Simulation summary

r2SCAN+rVV10 predicts that the (11-20) facet of BaTaSe3 (#194) has a surface energy of 0.4 J/m².
r2SCAN+rVV10 predicts that Ca2Zn5Ge (#63) has a shear modulus of 30 GPa and a Young's modulus of 77 GPa.
r2SCAN+rVV10 predicts that a neutral vacancy on the Te sublattice in Ac2PtTe (#194) (Te-rich) has a formation energy of 3.9 eV.
DFT-HSE06 predicts that Cd4Ta2O9 (#165) has a magnetic moment of 0.0 μB per atom.